InBi (space group P4/nmm) by LDA -> density of states within about 0.4 eV of the Fermi energy 0.337 states/eV per atom
Ag5CuSn2 (space group Pm), Cd substituting for Sn (site 4 of 4), 12.5% Cd by GGA-PBEsol -> density of states within about 0.4 eV of the Fermi energy 0.277 states/eV per atom
TaWS3Se (space group P3m1), P substituting for Se (next to 3 W), 1 in 6 by rev-vdW-DF2 -> density of states within about 0.4 eV of the Fermi energy 0.457 states/eV per atom
fcc cobalt, Mn_Co, 1 out of 27 by r²SCAN -> density of states within about 0.4 eV of the Fermi energy 0.718 states/eV per atom, spin polarisation near the Fermi level -61.03 %, net μ_spin per cell 51.81 μ_B, largest local magnetic moment (spin contribution) 3.414 μ_B
B2 ruthenium aluminide (space group Pm3̄m) by GGA-PBE -> density of states within about 0.4 eV of the Fermi energy 0.732 states/eV per atom
TaSi4C5 (space group P3m1) by GGA-PBEsol -> density of states within about 0.4 eV of the Fermi energy 0.223 states/eV per atom
Mo₃ReTe₈ (space group Pmm2), Sb_Te (site 4 of 4), 6.25% Sb doping by r²SCAN+rVV10 -> density of states within about 0.4 eV of the Fermi energy 0.392 states/eV per atom
Hf₂N₃Ti (space group Immm) by GGA-PBE -> density of states within about 0.4 eV of the Fermi energy 0.383 states/eV per atom